{"formula": "Y2HfO5", "sg": "Cmcm", "xc": "r2SCAN meta-GGA", "maximum polar LO phonon wavenumber [1/cm]": 771}